[WC] SrMgAgZn [No. 160]: formation energy per atom = -0.2 eV per atom
[r2SCAN] CaMg5Se6 [C2/m]: formation energy per atom = -1.6 eV per atom
[r2SCAN+rVV10] GeBi2S4 [R-3m]: formation energy per atom = -0.4 eV per atom
[HSE06] V3S2 [No. 139] (remark: doubtful: it includes the strain energy of another functional's geometry): formation energy per atom = -0.8 eV per atom
[PBEsol] KCaP [No. 129]: formation energy per atom = -0.8 eV per atom
[vdW-DF3-opt2] Ca2MgTe3 [P-3m1]: formation energy per atom = -1.4 eV per atom
[HSE06] Ca2Cu2BiAs [No. 187]: formation energy per atom = -0.7 eV per atom
[r2SCAN] TiNiPt5 [No. 123]: formation energy per atom = -0.4 eV per atom
[PBEsol] SrMgAu2Ge2 [No. 164]: formation energy per atom = -0.6 eV per atom
[LDA] Pt2CuGa [No. 139] (remark: doubtful: it includes the strain energy of another functional's geometry): formation energy per atom = -0.5 eV per atom
[PET-OMAD-S (machine-learned potential)] InAl3AsSb3 [No. 160]: formation energy per atom = -0.1 eV per atom
[LDA] Cs2Ag2TiTe4 [No. 21] (remark: doubtful: it includes the strain energy of another functional's geometry): formation energy per atom = -0.7 eV per atom
[LDA] MgCdZn3Te5 [No. 44]: formation energy per atom = -0.5 eV per atom
[LAK] MgBeSbH [No. 156]: formation energy per atom = 0.0 eV per atom
[SevenNet-l3i5 (machine-learned potential)] BaCaHg2Al2 [P-3m1]: formation energy per atom = -0.4 eV per atom
[PET-OMAD-S (machine-learned potential)] ZrTaGa [No. 74]: formation energy per atom = -0.3 eV per atom
[rev-vdW-DF2] Ba2Sb [No. 225]: formation energy per atom = -0.9 eV per atom
[PET-OMAD-S (machine-learned potential)] beta-Ti3Au [No. 223]: formation energy per atom = -0.4 eV per atom
[PET-OMat-S (machine-learned potential)] Ge7C9 [No. 156]: formation energy per atom = 0.7 eV per atom
[PBEsol] KSr2O6I [No. 148]: formation energy per atom = -1.9 eV per atom
[RPA@r2SCAN] Sc2InGaN4 [No. 65]: formation energy per atom = -1.0 eV per atom
[vdW-DF-C09] MoRh2Al [No. 123] (remark: doubtful: it includes the strain energy of another functional's geometry): formation energy per atom = -0.6 eV per atom
[HSE06] NiSnP [No. 216] (remark: doubtful: it includes the strain energy of another functional's geometry): formation energy per atom = 0.0 eV per atom
[PET-OMat-S (machine-learned potential)] Zr2WV3 [No. 166]: formation energy per atom = 0.0 eV per atom
[LDA] CaRu2S2O4 [No. 5] (remark: doubtful: it includes the strain energy of another functional's geometry): formation energy per atom = -1.4 eV per atom
[r2SCAN] Cs3LaLu2S6 [No. 8]: formation energy per atom = -2.1 eV per atom
[rVV10] Bi2Sb2SSeTe4 [No. 8]: formation energy per atom = -0.2 eV per atom
[LDA] LiSr2NSe [No. 123]: formation energy per atom = -1.5 eV per atom
[HSE06] LaSc4P4As [Imm2]: formation energy per atom = -1.6 eV per atom
[RPA@r2SCAN] LiBiF6 [P312]: formation energy per atom = -2.2 eV per atom
[rVV10] NbTiS3Te [No. 156]: formation energy per atom = -1.0 eV per atom
[BLYP] Sr2ZnPBi [No. 11] (remark: doubtful: it includes the strain energy of another functional's geometry): formation energy per atom = -0.9 eV per atom